a-In–Ga–Zn–O with cation ratio In:Ga:Zn = 1:3:6, O atom (neighbours Ga at 1.90 Å (which has 3 O), Zn at 1.96 Å (3 O), Zn at 2.02 Å (4 O), In at 2.31 Å (6 O); 2.3 Å from the defect) at an O vacancy holding one H (charge 0; as H on metal; the missing O was bonded to 2 In, 1 Ga and 1 Zn; nearest metals In at 1.9 Å, Zn at 2.0 Å, Ga at 2.6 Å, In at 2.6 Å and Zn at 3.0 Å) by HSE06 on r2SCAN geometries (remark: not checked against measurements; a learned potential made the glass; this form is never the stable one in HSE06) → isotropic ¹⁷O hyperfine coupling -60.0 MHz, principal ¹⁷O hyperfine value (smallest in size) -48.2 MHz, principal ¹⁷O hyperfine value (middle in size) -48.4 MHz, principal ¹⁷O hyperfine value (largest in size) -83.3 MHz
a-In–Ga–Zn–O with cation ratio In:Ga:Zn = 1:2:1, O atom (neighbours Ga at 1.81 Å (which has 4 O), In at 2.18 Å (5 O), In at 2.18 Å (6 O); 2.78 Å from the defect) at an O vacancy (charge +1; the missing O was bonded to 1 In, 1 Ga and 1 Zn; nearest metals In at 1.9 Å, Zn at 2.0 Å, Ga at 2.7 Å, Zn at 3.4 Å and Ga at 3.5 Å) by HSE06 on r2SCAN geometries (remark: not checked against measurements; a learned potential made the glass; it may ionize in a larger cell; this form is never the stable one in HSE06) → isotropic ¹⁷O hyperfine coupling -52.6 MHz, principal ¹⁷O hyperfine value (smallest in size) -45.4 MHz, principal ¹⁷O hyperfine value (middle in size) -45.4 MHz, principal ¹⁷O hyperfine value (largest in size) -67.0 MHz